First-principles data

| Compound | Space group | System | Theory | Result |
|---|---|---|---|---|
| Ca2GaAlO5 | Ima2 | - | r2SCAN | density 4.03 g/cm³; energy above competing phases 16 meV/atom; cohesive energy 5.72 eV/atom |
| La2Se3O9 | Cc | temperature: 300 | Boltzmann equation in PET-MAD, on a structure that the potential relaxed and DFT didn't | mean lattice thermal conductivity at 300 K by the Boltzmann equation in a learned potential 1.26 W/(m K); mean lattice thermal conductivity with one isotope of each element at 300 K by the Boltzmann equation in a learned potential 1.27 W/(m K); mean width of the phonons, as a share of their frequency, at 300 K by the Boltzmann equation in a learned potential 3.67 %; share of the lattice thermal conductivity that is tunnelling between modes at 300 K by the Boltzmann equation in a learned potential 27.06 %; share of the heat-carrying phonons' scattering that is by four-phonon collisions at 300 K by the Boltzmann equation in a learned potential 10.3 %; free path beyond which half of the heat is carried at 300 K by the Boltzmann equation in a learned potential 13.1 nm |
| CoO2 | Pnma | - | r2SCAN | largest atomic moment 0.61 μB; magnetisation 0.00 T; size of the spin polarisation at Fermi level 0.00 %; lead of parallel spins over the best other order -14 meV per magnetic atom |
| SnMgAsP(101) surface | I2_12_12_1 | - | r2SCAN+rVV10 | surface energy 0.90 J/m2 |
| LiAlW4Si7N16 | R-3m | - | r2SCAN | formation energy -1.14 eV/atom |
| Ni8CoFe2 | C2/m | - | r2SCAN | largest atomic moment 3.07 μB; magnetisation 1.30 T; size of the spin polarisation at Fermi level 65 %; lead of parallel spins over the best other order 46 meV per magnetic atom |
| Be2CuBS4 | I-4 | - | HSE06 | calculated least direct gap 3.05 eV; density 3.21 g/cm³ |
| In2LiS4(311) surface | Fd-3m | - | r2SCAN+rVV10 | surface energy 0.28 J/m2 |
| Cr3KS3 | Fmmm | - | r2SCAN, from the optical spectrum | plasma energy of the free electrons 2.14 eV |
| Nb4In2BaKO12(11-23) surface | R-3m | - | r2SCAN | surface energy 0.82 J/m2 |
| ZrBeTe | P-3m1 | - | r2SCAN | shear modulus 25 GPa; Young's modulus 63 GPa |
| CaDy3CrMn3B16 | Pm | - | r2SCAN | volume 9.7 Å³/atom |